Simulation summary

formula; symmetry; theory; remark; result
PdTa2O7; Cmmm; r²SCAN+rVV10; -; "maximum atomic magnetic moment μ_max 0.83 μ_B; μ_0M_s 0.00 T; magnitude of the spin polarization at the Fermi level 0.00 %; energy change from FM to the most stable non-FM ordering -6 meV per magnetic atom"
Ba2IrO6Zn; R-3m, No. 166; r2SCAN; -; "maximum atomic magnetic moment μ_max 1.14 μ_B; μ_0M_s 0.00 T; energy change from FM to the most stable non-FM ordering -25 meV per magnetic atom"
Ba2FeN2; I4/mmm, No. 139; r2SCAN; the magnetic order is undecided; "maximum atomic magnetic moment μ_max 1.96 μ_B; μ_0M_s 0.00 T; magnitude of the spin polarization at the Fermi level 0.00 %; energy change from FM to the most stable non-FM ordering -2.4 meV per magnetic atom"
Co2Cu3N3Sr2; Cmcm, No. 63; r2SCAN; -; "maximum atomic magnetic moment μ_max 1.91 μ_B; μ_0M_s 0.00 T; magnitude of the spin polarization at the Fermi level 0.00 %; energy change from FM to the most stable non-FM ordering -46 meV per magnetic atom"